{"compound": "LiGaSnSe4", "space_group": "Ama2", "method": "DFT (PBEsol)", "configurational energy (I-4 ordering taken as zero) [meV atom⁻¹]": 65.56}
{"compound": "Ag2BeSiS4", "space_group": "C2", "system": "C2 atomic arrangement", "method": "ωB97X", "remark": "doubtful: it includes the strain energy of another functional's geometry", "configurational energy (I-4 ordering taken as zero) [meV atom⁻¹]": 93.56}
{"compound": "SnGe2C4Si", "space_group": "Aem2", "method": "r2SCAN meta-GGA", "configurational energy (I-4 ordering taken as zero) [meV atom⁻¹]": 5.543}
{"compound": "In2LiAgTe4", "space_group": "Aem2", "method": "DFT-LDA", "remark": "doubtful: it includes the strain energy of another functional's geometry", "configurational energy (I-4 ordering taken as zero) [meV atom⁻¹]": 31.97}
{"compound": "ZnCu2GeTe4", "space_group": "Fmm2", "method": "HSE12s", "remark": "doubtful: it includes the strain energy of another functional's geometry", "configurational energy (I-4 ordering taken as zero) [meV atom⁻¹]": 4.242}
{"compound": "CuAgAl2Te4", "space_group": "Ama2", "method": "DFT-LDA", "remark": "doubtful: it includes the strain energy of another functional's geometry", "configurational energy (I-4 ordering taken as zero) [meV atom⁻¹]": 57.65}
{"compound": "ZnMgHg2Se4", "space_group": "Fmm2", "method": "r2SCAN meta-GGA", "configurational energy (I-4 ordering taken as zero) [meV atom⁻¹]": 3.723}
{"compound": "MgHgSi2As4", "space_group": "Fmm2", "method": "N12-SX", "remark": "doubtful: it includes the strain energy of another functional's geometry", "configurational energy (I-4 ordering taken as zero) [meV atom⁻¹]": 91.02}
{"compound": "ZnLi2GeS4", "space_group": "Aem2", "method": "HSE06 hybrid DFT", "remark": "doubtful: it includes the strain energy of another functional's geometry", "configurational energy (I-4 ordering taken as zero) [meV atom⁻¹]": 10.26}
{"compound": "SnCd2GeP4", "space_group": "Aem2", "method": "SG4", "configurational energy (I-4 ordering taken as zero) [meV atom⁻¹]": 27.15}
{"compound": "ZnBeSi2P4", "space_group": "Aem2", "method": "sX-LDA", "remark": "doubtful: it includes the strain energy of another functional's geometry", "configurational energy (I-4 ordering taken as zero) [meV atom⁻¹]": 43.03}
{"compound": "Ag2GaBSe4", "space_group": "Aem2", "method": "r2SCAN meta-GGA", "remark": "doubtful: it includes the strain energy of another functional's geometry", "configurational energy (I-4 ordering taken as zero) [meV atom⁻¹]": 35.79}
{"compound": "CuGaSiSe4", "space_group": "Ama2", "method": "HSE06 hybrid DFT", "remark": "doubtful: it includes the strain energy of another functional's geometry", "configurational energy (I-4 ordering taken as zero) [meV atom⁻¹]": 54.42}
{"compound": "InCuAg2S4", "space_group": "Fmm2", "method": "vdW-DF-cx", "remark": "doubtful: it includes the strain energy of another functional's geometry", "configurational energy (I-4 ordering taken as zero) [meV atom⁻¹]": -2.861}
{"compound": "BeLi2SiTe4", "space_group": "Fmm2", "method": "SevenNet-0 (machine-learned potential)", "configurational energy (I-4 ordering taken as zero) [meV atom⁻¹]": 18.54}
{"compound": "In2AgNaSe4", "space_group": "Aem2", "method": "r²SCANh", "remark": "doubtful: it includes the strain energy of another functional's geometry", "configurational energy (I-4 ordering taken as zero) [meV atom⁻¹]": 45.91}